r²SCAN-L predicts that Co4Ni3Ag (P-4m2) has a density of states within about 0.2 eV of the Fermi level of 1.038 states/eV per atom, a spin polarisation near the Fermi level of -71.28 % and a largest spin moment on one atom of 1.773 μB.